Computed values

| compound | space group | method | result |
|---|---|---|---|
| Sc2Mg2Cu3 | R-3m | r²SCAN | C11 121 GPa; C12 72.6 GPa; C13 33.1 GPa; C33 116 GPa; C44 31.5 GPa; C14 3.3 GPa |
| ZrTi4Rh | C2/m | r²SCAN | C44 56.6 GPa; C55 58.8 GPa; C66 66.4 GPa; C15 7.3 GPa; C25 -8.6 GPa; C35 -10.7 GPa |